Computed values

Formula  Space group  Theory  Result
tetragonal MgRu2Al2  P4/mbm, tetragonal  r2SCAN meta-GGA  bulk resistivity times mean free path along the axis where the product is largest 34.5 ×10⁻¹⁶ Ω m²
orthorhombic Ba3Mg9Zn2  Immm, orthorhombic  r2SCAN meta-GGA  bulk resistivity times mean free path along the axis where the product is largest 26.3 ×10⁻¹⁶ Ω m²
tetragonal Zr2PdCu3In2  P-4m2, tetragonal  r2SCAN meta-GGA  bulk resistivity times mean free path along the axis where the product is largest 21.5 ×10⁻¹⁶ Ω m²
monoclinic Ac3Al4Sn2  C2/m, monoclinic  r2SCAN meta-GGA  bulk resistivity times mean free path along the axis where the product is largest 43.2 ×10⁻¹⁶ Ω m²
hexagonal Sc7Rh3  P63mc, hexagonal  r2SCAN meta-GGA  bulk resistivity times mean free path along the axis where the product is largest 64.4 ×10⁻¹⁶ Ω m²; charge-current spin polarization P_j -15 %
rhombohedral LaZrAs2  R-3m, rhombohedral  r2SCAN meta-GGA  bulk resistivity times mean free path along the axis where the product is largest 18.7 ×10⁻¹⁶ Ω m²
rhombohedral Sc2PdAl3  R-3m, rhombohedral  r2SCAN meta-GGA  bulk resistivity times mean free path along the axis where the product is largest 13.2 ×10⁻¹⁶ Ω m²
tetragonal LaRh2Bi2  P4/nmm, tetragonal  r2SCAN meta-GGA  bulk resistivity times mean free path along the axis where the product is largest 29.9 ×10⁻¹⁶ Ω m²; charge-current spin polarization P_j 19 %
hexagonal V4SnC2P  P-6m2, hexagonal  r2SCAN meta-GGA  bulk resistivity times mean free path along the axis where the product is largest 30.6 ×10⁻¹⁶ Ω m²
tetragonal La10Al5Br4  I4/mcm, tetragonal  r²SCAN+rVV10  bulk resistivity times mean free path along the axis where the product is largest 109 ×10⁻¹⁶ Ω m²; charge-current spin polarization P_j 5 %
orthorhombic Eu5Cd2Sb5F  Cmcm, orthorhombic  r²SCAN+rVV10  bulk resistivity times mean free path along the axis where the product is largest 211 ×10⁻¹⁶ Ω m²; charge-current spin polarization P_j -21 %
tetragonal Y2IrAu3Al4  P-4m2, tetragonal  r2SCAN meta-GGA  bulk resistivity times mean free path along the axis where the product is largest 31.9 ×10⁻¹⁶ Ω m²